According to r²SCAN, orthorhombic SnS$_{2}$ (Pbcn) has a density of 4.507 g/cm³, a mean nearest-neighbor separation of 2.527 Å, an a-axis lattice constant of 5.851 Å, a unit-cell edge length b of 7.226 Å, a unit-cell parameter c of 6.373 Å and an avg. NN distance at the Sn site (7 neighbors) of 2.751 Å. Experimentally, SnS2 (hexagonal, P-3m1) has a density of 4.5 g/cm³.
According to r²SCAN, CdAsP (I212121) has a density of 5.061 g/cm³, a mean nearest-neighbor separation of 2.426 Å, an a-axis lattice constant of 4.600 Å, a unit-cell edge length b of 7.623 Å, a unit-cell parameter c of 8.172 Å and a mean bond length at the As site for 4-fold coordination of 2.534 Å.
At the PBEsol level, trigonal SiGeSb (P$\bar{3}$m1) (remark: doubtful: it relaxed to a cell whose proportions differ from the given one's by over 8%) shows a cell volume per atom of 27.9 Å³ per atom.
According to PET-OMat-S (machine-learned potential), trigonal SrLaPt$_{2}$Zn$_{2}$ (P$\bar{3}$m1) has a bulk modulus of 59 GPa.
At the PET-MAD-S 1.6 (machine-learned potential) level, Sn8S3Se4Te (R3m) shows a lowest zone-centre optic mode frequency (negative when imaginary) of 20.24 cm⁻¹.
At the r²SCAN level, trigonal TaSi$_{4}$C$_{5}$ (P3m1) shows a ΔE$_{f}$ of -0.19 eV/atom.
At the r²SCAN+SOC level, Pb3HgS4 (P4/mmm) shows a calculated energy band gap of 0.00 eV.
At the HSE06 level, rhombohedral KAsO$_{3}$ (R$\bar{3}$) shows a calculated lowest direct bandgap of 5.380 eV and a hole conductivity effective mass (directional harmonic mean) of 3.501 m_e.
According to r²SCAN, rhombohedral ordered AlAs$_{0.5}$Sb$_{0.5}$ (R3m) (uniaxial [11$\bar{2}$0] strain of +1%) has an a-axis lattice constant of 4.193 Å, a unit-cell parameter c of 20.56 Å, a density of 3.963 g/cm³, a mean nearest-neighbor separation of 2.519 Å, a shortest As–X distance (X in the first shell) of 2.465 Å and a longest As–X distance (X = first-shell neighbor) of 2.542 Å.
At the BEEF-vdW level, orthorhombic ordered Sn$_{0.5}$Si$_{0.25}$Ge$_{0.25}$ (Imm2) (remark: doubtful: it includes the strain energy of another functional's geometry) shows a ΔE$_{f}$ of 0.12 eV/atom.
At the PBEsol level, hexagonal MoRu$_{5}$ (P$\bar{6}$2m) shows a density of electronic states g(E) within roughly 0.2 eV on either side of the Fermi level of 0.796 states/eV per atom, a Drude ħω_p (rms average over x, y and z) of 5.807 eV, an in-plane Drude plasma frequency of 5.963 eV, a Drude ħω_p (c-axis component) of 5.482 eV, a bulk resistivity × MFP, directional mean of 7.625 10⁻¹⁶ Ω m² and an in-plane ρλ product of 7.266 10⁻¹⁶ Ω m².
At the HISS level, orthorhombic Rb$_{2}$NbSeBr$_{3}$F$_{2}$ (Fmm2) shows a cell volume per atom of 31.2 Å³ per atom.
According to HSE12s, orthorhombic Ca$_{2}$Cu$_{3}$ (Immm) has a calculated energy band gap of 0.00 eV.
At the r²SCAN+rVV10 level, hexagonal Ru$_{5}$Pt (P$\bar{6}$m2) shows a cell volume per atom of 13.7 Å³ per atom.
At the LDA level, orthorhombic Sc$_{2}$InAlN$_{4}$ (Cmmm) (-3% (100) biaxial strain) shows a cell volume per atom of 10.2 Å³ per atom.
At the PBEsol+D3 level, hexagonal NaSe (P$\bar{6}$2m) (remark: doubtful: it includes the strain energy of another functional's geometry) shows a ΔE$_{f}$ of -0.82 eV/atom. Measurements on NaSe (P-62m) find a formation enthalpy of -194.2 kJ/mol, or -1.006 eV/atom.
According to PET-MAD-S 1.6 (machine-learned potential), monoclinic HgAlTlSnBr$_{4}$ (Cm) (remark: doubtful: it relaxed to a cell whose proportions differ from the given one's by over 8%) has a ΔE$_{f}$ of -0.69 eV/atom.
At the PBEsol level, monoclinic K$_{2}$CdBrCl$_{3}$ (Cm) shows an isotropic shear modulus μ (Hill approximation) of 9.17 GPa, a VRH-averaged elastic modulus E of 23.62 GPa, a highest Γ-point phonon frequency of the simulation cell of 234.0 cm⁻¹, a K$_{2}$CdBr$_{4}$–K$_{2}$CdCl$_{4}$ mixing energy (C2/m endmembers as reference) of 4.435 meV per atom, a polycrystalline Poisson's ratio ν (Hill average) of 0.288 and a longitudinal wave velocity of the polycrystalline aggregate of 3.130 km s⁻¹.
At the r²SCAN+D3(BJ) level, tetragonal Li$_{2}$Bi$_{2}$O$_{2}$SSe (P4mm) (remark: doubtful) shows a hole conductivity effective mass (directional harmonic mean) of 0.789 m_e.
At the r²SCAN+D3(BJ) level, monoclinic PoCl (C2/m) (+0.75% (001) biaxial strain) shows an E$_{strain}$ of 0.659 meV per atom and an average in-plane stress (σ$_{xx}$ + σ$_{yy}$)/2 (tensile > 0) of 0.443 GPa.
According to r²SCAN+rVV10, monoclinic La$_{3}$Tl$_{3}$S$_{3}$TeSe$_{2}$ (Cm) (under +5.4% shear between [100] and [010]) has a calculated energy band gap of 1.89 eV.
According to HLE17, trigonal BiGaSeO$_{6}$ (P312) has a m$_{e}$* of 0.92 m_e.
According to PBEsol+DMFT, cubic MnCo (Pm$\bar{3}$m) (+1.2% (110) biaxial strain) has a calculated energy band gap of 0.00 eV.
At the HSE06 level, cubic LaWF$_{6}$ (Fm$\bar{3}$m) (fixed ScWF$_{6}$ cell) shows a calculated energy band gap of 0.00 eV.
At the r²SCAN level, monoclinic Cs$_{3}$RbCu$_{2}$P$_{2}$ (Pm) shows a hole conductivity effective mass (directional harmonic mean) of 1.028 m_e.
According to r²SCAN, monoclinic SnHfO$_{3}$ (P2$_{1}$/m) has a ΔE$_{f}$ of -2.85 eV/atom.
According to r²SCAN, tetragonal Cu$_{2}$CdZnO$_{4}$ (I$\bar{4}$2m) has a lowest zone-centre optic mode frequency (negative when imaginary) of 108.7 cm⁻¹.
According to PET-OMat-S+D3(BJ) (machine-learned potential), monoclinic ordered HgS$_{0.25}$Te$_{0.75}$ (Cm) has a cell volume per atom of 32.8 Å³ per atom.
According to r²SCAN, Zn4SeSPo2 (I-4) has a cell volume per atom of 25.9 Å³ per atom.
At the r²SCAN level, rhombohedral Hf$_{2}$CSn (R$\bar{3}$m) shows a phonon contribution to the basal-plane electrical resistivity at 300 K of 17.02 μΩ-cm, a ρ$_{ph}$(300 K) along c of 62.33 μΩ-cm, a λ$_{ep}$ of 0.546 and a mean free path l$_{e}$ of conduction electrons at 300 K of 5.813 nm.
According to PET-MAD-S 1.6 (machine-learned potential), rhombohedral TlLaTe$_{2}$ (R3m) has a bulk modulus of 26 GPa.
According to r²SCAN, Ga3AlAs3Sb (R3m) (+3.6% shear strain between [0001] and [1-100]) has an E$_{strain}$ of 3.782 meV per atom and a shear stress component of 1.399 GPa.